Calculated properties

Calculations on ZrTi3C4 [#166] with r2SCAN yield a density ρ of 5.40 g/cm^3, an energy relative to competing phases of 53 meV atom⁻¹, a cohesive energy per atom of 7.21 eV per atom and an electronic density of states at the Fermi level N(E_F) of 0.13 per eV per atom.

With r²SCANh, of the electrons alone, at long wavelengths, we obtain for Sm4Si2O7Te3 [I41/amd] an index of refraction (n) of 2.428 and a linear birefringence of 0.042.

With HSE06, we obtain for Ta2FeCoSnSb [R3m] (temperature: 300) a maximum directional lattice thermal conductivity κ_lat at T = 300 K (BTE with HSE06 force constants) of 24.29 W/m-K, a HSE06-BTE average κ_lat at 300 K with no isotope scattering of 24.58 W/m-K, a HSE06-BTE ratio of four-phonon to total scattering for heat-conducting modes at T = 300 K of 2.9 %, a κ-weighted median phonon MFP (HSE06, BTE, 300 K) of 64.7 nm, a lattice contribution to the a-axis thermal conductivity at 300 K (HSE06 + BTE) of 24.29 W/m-K and a lattice thermal conductivity κ_b at 300 K from HSE06 BTE calculations of 24.29 W/m-K.

Calculations on PbCoGeO4 [#173] (temperature: 300) with Boltzmann equation in r²SCAN+U (remark: without scattering by spins) yield a r2SCAN+U BTE lattice thermal conductivity κ_lat at 300 K, averaged over x, y and z of 0.91 W/m-K, a smallest principal value of the lattice thermal conductivity tensor at 300 K from the Boltzmann transport equation with r²SCAN+U of 0.83 W/m-K and a ratio of maximum to minimum directional lattice thermal conductivity at 300 K from the Boltzmann transport equation with r2SCAN+U of 1.14.

With r2SCAN, we obtain for GaAl4 [#87] a net magnetization of 0.00 μB/atom.

Calculations on Al7As3S6 [#36] with r²SCAN+rVV10 yield a volume of 22.4 Å³ per atom.

Calculations on CdGaPS [R3m] with r²SCANh (remark: without LO-TO splitting) yield an ω_max(Γ) of 347 cm^-1.

Calculations on Mg2Pt3O8 [C2/m] with r2SCAN yield a modulus of elasticity in shear of 53 GPa and a Young's modulus (Y) of 141 GPa.

Calculations on NiPdRh2O6 [#146] with r²SCAN+U yield a formation energy per atom of -0.94 eV per atom.

Calculations on MnCu2 [#139] with r2SCAN yield a density ρ of 8.03 g/cm^3, an energy relative to competing phases of 15 meV atom⁻¹, a cohesive energy per atom of 3.72 eV per atom and an electronic density of states at the Fermi level N(E_F) of 0.27 per eV per atom.

With r2SCAN, we obtain for Na4YSb3Se8 [#166] a high-frequency relative permittivity of 8.87, a lowest optical phonon frequency at Γ of -17 cm^-1 and a highest phonon frequency at Γ with the non-analytical term correction of 215 cm^-1.

Calculations on gold monoselenide [#12] with G0W0@HSE06 with spin-orbit coupling yield a signed inversion gap at the G0W0 level (negative when bands are inverted) of 1.96 eV and a G0W0 class margin of 1.96 eV.

With r²SCAN+U, we obtain for LiNiAsO4 [#62] a largest atom-resolved magnetic moment of 1.72 μB, a magnetization of 0.00 T and a FM stabilisation energy against the most favourable competing order of -14 meV per magnetic atom.

With HSE06, we obtain for SiC3 [P63mc] a calculated band gap of 1.54 eV.

Calculations on ScZr2 [#166] with r2SCAN yield a bulk elastic modulus of 78 GPa.

With HSE06, we obtain for NaAlSi7P2 [#160] a formation energy per atom of -0.17 eV per atom.

With r²SCAN+D4, we obtain for HfO(SeO3) [#15] a static ε_r of 11.2.

Calculations on ilmenite-type LiNbO3 [R-3] with HSEsol yield a net magnetization of 0.00 μB/atom.

With a photodiode's simulation (drift-diffusion, with HSE06's gap and carriers and r²SCAN+rVV10's spectrum), we obtain for CaGa2Si2As2 [#166] (wavelength: 850, thickness: 1000, diameter: 20, bias: 1, gap: HSE06, bands: hse06) a photodiode cut-off frequency of 22.71 GHz, a quantum efficiency at a wavelength of 850 nm of 54 %, a bandwidth-efficiency product of 12.22 GHz and a photodiode saturation current density of 2140.8 A/cm².

Calculations on (NO)F·3HF [#146] with HSE06 yield a calculated band gap of 5.53 eV.

With r²SCAN+rVV10, we obtain for a (100)-oriented TiWO4 surface [#14] a WF of 4.28 eV.

With r²SCAN+rVV10, we obtain for InGa2N3 [Cmc21] a net magnetization of 0.00 μB/atom.

Calculations on the (001) surface of Ta3Tc [P4/nmm] with r2SCAN yield a surface energy γ of 3.27 J/m^2.

Calculations on TbAlB4 [#65] with r2SCAN yield a formation energy per atom of -0.55 eV per atom.